r2SCAN-L gives Ru2CuAl9 in P-3m1 a volume of 14 A^3/atom.
LDA predicts that K2B2ZrO6 in R-3m (remark: doubtful: it includes the strain energy of another functional's geometry) has a heat of formation of -2.9 eV per atom.
EV93 predicts that H2HgF4 in C2/m (pressurized to 3 GPa) has a calculated energy band gap of 2.8 eV.
GGA-PBEsol predicts that Al3BP4 in Cm has a Hill shear modulus of 54.48 GPa, a Hill Young's modulus EH of 137.4 GPa, a maximum phonon frequency at Γ (simulation cell) of 603.4 cm^-1, an energy of mixing ΔE_mix (reference states: BP and AlP, both in space group P63mc) of 183.9 meV atom⁻¹, a Poisson's ratio (Hill) of 0.261 and a hardness (Vickers, empirical estimate) of 8.226 GPa.